Calculated properties

Formula, Space group, Theory, States at the Fermi level per eV per atom of its element (As 4s), States at the Fermi level per eV per atom of its element (As 4p), States at the Fermi level per eV per atom of its element (Te 5s), States at the Fermi level per eV per atom of its element (Te 5p)
AsTe, P-1, r²SCAN+rVV10, 0.001, 0.008, 0.00, 0.014